Formula, Space group, System, Method, Remark, Result
"RuO2(110) surface, no adsorbates or surface termination groups", -, "reaction N2H4 → NHNH2* + H* (dissociative adsorption), 1.18 nm² surface cell", r2SCAN+rVV10, r2SCAN+rVV10's magnetism here may be an artefact, q_Bader of the reacting Ru atom at the TS 1.79 e; q_Bader of the reacting O atom at the TS -1.02 e; q_Bader of the reacting N atom at the TS -0.76 e; q_Bader of the reacting H atom at the TS 0.57 e
junction of two fcc Rh(001) electrodes with 6.9 F atoms per nm² between them, -, "layers listed bottom to top, close-packed directions aligned", r2SCAN, this method missed its lab check; an idealized interface; it has moments that may be an artifact, W_sep at the weakest cut 2.63 J m⁻²
fluorinated monoclinic HfO2(001) surface with 7.6 bridging F atoms per nm², -, "C atom (in C4F5; bonded to 2 C, and to O of the surface) of reacted hexafluorobutadiene (split into C4F5 (on Hf and O) and F (on Hf)), adsorbate coverage of 0.95 per nm²", r2SCAN+rVV10, "one of several forms of this termination; the surface is metastable, as it has a lower form; other products may be lower", length of the shortest carbon–carbon bond 1.34 Å; max. C-C bond distance 1.43 Å; d(C–O_surf) 1.38 Å; z coordinate relative to the highest non-hydrogen atom of the slab without adsorbate 1.2 Å
(CH3)3CNH2 on ruthenium(0001) with a Me-amd precoverage of 3.1 per nm², -, "1.59 nm² cell, Me-amd: N,N'-dimethylacetamidinate", rev-vdW-DF2, this method missed its lab check on clean surfaces; the clean surface's cell may differ in width; it binds differently on the clean surface, ΔE_ads relative to the clean surface (positive = weaker adsorption) 1.07 eV
"2D SnSiSeTe sheet with the SnS prototype structure, Si and Se on the upper face and Sn and Te on the lower face", -, "displacement rotated to the zigzag direction, cell fixed to the polar phase", r2SCAN, "not checked against measurements; the gap closes away from the polar form, so it's sensitive to the k-mesh", ΔE vs. the polar structure 845.67 meV per 4-atom cell
"In-substituted rutile TiO2 with interstitial lithium (16-f.u. supercell, 1 In_Ti, 1 Li_i)", -, "energetically preferred among sampled configurations, mechanically free, P1 structure", PBEsol, not checked against measurements; the rutile cell can't hold a distortion that may lower it, theoretical VBM–CBM gap 2.02 eV
H3PO4/H3O⁺ pathway for Si–N cleavage of the SiO_xN_y model cluster Si(OSiH3)2(NH2)-NHSiH3 in water, -, "1 M pre-complexed etchant, +3 explicit H2O, associative route", PBE0-D3(BJ)/SMD//B3LYP-D4, "this method missed its lab check; probably overstates the barrier, as another protonated group would leave first; ωB97M-V's Si-N barriers are far below those from measured etch rates", largest free energy barrier at 25 °C measured from the reactants or any preceding minimum 22.0 kJ mol⁻¹; per-bond log10 TST rate (rate in s⁻¹) for 1 M preassociated etchant at T = 25 °C 8.9
the gas-phase reaction VBr2 → VBr + Br, -, -, a collision-limit estimate on CCSD(T)//PBE0-D3(BJ), not checked against measurements; the program warned about an electronic state; a large T1 diagnostic, "log10(k∞,max/s⁻¹) at 200 °C -29.2; log10(k∞,max/s⁻¹) at 300 °C -21.2; log10(k∞,max/s⁻¹) at 400 °C -15.5"
amorphous phase of In-Ga-Zn-O with 2:3:1 cation stoichiometry, -, "Ga atom (neighbours O at 1.88, 1.95, 1.97 and 2.03 Å; H at 1.58 Å; nearest metal Ga at 2.99 Å; 1.58 Å from the defect) at an O vacancy holding two H (charge 0; as two H on metals; the missing O was bonded to 1 In, 2 Ga and 1 Zn; nearest metals Ga at 2.0 Å, Ga at 2.2 Å, In at 2.3 Å, Zn at 2.8 Å and Ga at 3.4 Å)", LAK on r2SCAN geometries, "such values missed their lab check; a learned potential made the glass; the sign means little, as η is near 1", NQCC C_Q for Ga-71 -29.2 MHz; electric-field-gradient (EFG) asymmetry η 1
ZrN, Fm-3m, Cd migration by the interstitial mechanism, r2SCAN, -, net Bader charge of the Cd atom in the transition state 0.51 e; μ(Cd) at the transition state 0 Bohr magnetons; saddle-point relaxation volume 28.7 Å³; nearest cadmium-nitrogen distance at the transition state 2.00 Å; nearest cadmium-zirconium distance at the transition state 2.36 Å
"bare Ge(100), with buckled dimers (p(2×2))", -, "band of the Mo-O stretch of O bonded to Mo (one mode per cell) at the reacting site before the step MoO2Cl* → MoO2* + Cl* (earlier: MoO2Cl2 dissociates at its bond to Cl), 1.3 nm² cell", r2SCAN+rVV10, not checked against measurements, out-of-plane IR intensity per cell 0.7 km/mol
Ru_Cu at the Al-terminated θ-CuAl2(001)/O-terminated α-quartz SiO2(0001) coincidence interface, -, "solute occupying an Cu site 2.2 Å from the interface plane, one per 1.08 nm², surface cells matched 3:5, rotated by 15°, SiO2 strained 3.5% and -0.4%", r2SCAN, "not checked against measurements; an idealized interface, with no sites tried inside the SiO2; the partner has distorted", ΔE_seg from a substitutional site in bulk CuAl2 (negative = attractive) -0.58 eV